Computed values

Within ωB97M-V/C-PCM//B3LYP-D4 with no outer waters, the exchange reaction C2H5NO2 + [B(OH)4]⁻ ⇌ H2O + [B(C2H4NO2)(OH)3]⁻ in aq. solution (ligand, in any protonation state: glycinate) (remark: not checked against measurements, and ωB97M-V/SMD's mean absolute error on binding constants is 8.1 log units) is found to have a base-10 logarithm of the equilibrium constant at 25 °C of 3.1. Within ωB97M-V/SMD//B3LYP-D4 with no outer waters, the aqueous-phase ligand substitution step [MoOF5(OH)]²⁻ + HF ⇄ [MoOF6]²⁻ + H2O (remark: not checked against measurements, and ωB97M-V/SMD's mean absolute error on binding constants is 8.1 log units) is found to have a base-10 logarithm of the equilibrium constant at 25 °C of 6.5 and a standard molar Gibbs energy of reaction at 25 °C of -37.2 kJ mol⁻¹. the aqueous equilibrium [Zr(C3H2O4)(OH)2(H2O)3] + C3H4O4 ⇌ [Zr(C3H2O4)2(H2O)4] + H2O (ligand, in any protonation state: malonate) was studied in ωB97M-V/SMD//B3LYP-D4 with no outer waters (remark: not checked against measurements, and ωB97M-V/SMD's mean absolute error on binding constants is 8.1 log units), where its base-10 logarithm of the equilibrium constant at 25 °C equals 5.3 and its standard molar Gibbs energy of reaction at 25 °C equals -30.3 kJ mol⁻¹. the aqueous-phase ligand substitution step [SiO2(OH)2]²⁻ + C6H8O7 ⇄ [Si(C6H5O7)(OH)3]²⁻ + H2O (ligand, in any protonation state: citrate) was studied in r2SCAN-D4/SMD//B3LYP-D4 with 12 explicit outer waters (remark: not checked against measurements, and ωB97M-V/SMD's mean absolute error on binding constants is 1.8 log units), where its base-10 logarithm of the equilibrium constant at 25 °C equals 9.9. Within PBE0-D3(BJ)/SMD//B3LYP-D4 with 12 explicit outer waters, the aqueous equilibrium [Hf(OH)4(H2O)2] + C6H6O2 ⇌ [Hf(C6H4O2)(OH)2(H2O)2] + 2 H2O (ligand, in any protonation state: catecholate) (remark: not checked against measurements, and ωB97M-V/SMD's mean absolute error on binding constants is 1.8 log units) is found to have a base-10 logarithm of the equilibrium constant at 25 °C of 7.7. the aqueous equilibrium [Ge(OH)6]²⁻ + C6H6O2 ⇌ [Ge(C6H4O2)(OH)4]²⁻ + 2 H2O (ligand, in any protonation state: catecholate) was studied in DLPNO-CCSD(T)/CBS//B3LYP-D4 plus ωB97M-V/SMD solvation with no outer waters (remark: not checked against measurements, and ωB97M-V/SMD's mean absolute error on binding constants is 8.1 log units), where its base-10 logarithm of the equilibrium constant at 25 °C equals 14.7. Within ωB97M-V/SMD//B3LYP-D4 with 12 explicit outer waters, the exchange reaction HF + [TaF2(OH)4]⁻ ⇌ H2O + [TaOF3(OH)(H2O)]⁻ in aq. solution (remark: not checked against measurements, and ωB97M-V/SMD's mean absolute error on binding constants is 1.8 log units) is found to have a base-10 logarithm of the equilibrium constant at 25 °C of 8.9 and a standard molar Gibbs energy of reaction at 25 °C of -50.5 kJ mol⁻¹. Within PBE0-D3(BJ)/SMD//B3LYP-D4 with 12 explicit outer waters, the reaction [TaO(OH)3(H2O)2] + C3H4O4 ⇌ [Ta(C3H2O4)(OH)3(H2O)] + 2 H2O in aqueous solution (ligand, in any protonation state: malonate) (remark: not checked against measurements, and ωB97M-V/SMD's mean absolute error on binding constants is 1.8 log units) is found to have a base-10 logarithm of the equilibrium constant at 25 °C of 5.9.